First-principles data

Formula; Space group; Functional; Result
AuScF8; C2/m, no. 12; r2SCAN+rVV10; "shear modulus 14 GPa; Young's modulus 35 GPa"
Sc5FeGe2; Cmcm, no. 63; PBEsol; formation energy -0.60 eV/atom
MgNi11; Cmmm, no. 65; r2SCAN; formation energy 0.00 eV/atom
SrIr2In2; I4/mmm; r2SCAN; "density 10.37 g/cm³; energy above competing phases -7 meV/atom; cohesive energy 4.59 eV/atom; states at Fermi level 0.39 per eV per atom"
HfTaO3N; Pc, no. 7; HSE06; volume 10.8 Å³/atom
Ga2ZrO4; P2/m, no. 10; r2SCAN; magnetic moment 0.00 μB/atom
EuRhH3; Pm-3m, no. 221; r2SCAN; "density 8.29 g/cm³; energy above competing phases -13 meV/atom; cohesive energy 3.56 eV/atom; states at Fermi level 0.72 per eV per atom"
KGd3S5; C2/m, no. 12; PBE; "density 4.39 g/cm³; energy above competing phases 28 meV/atom; cohesive energy 5.01 eV/atom"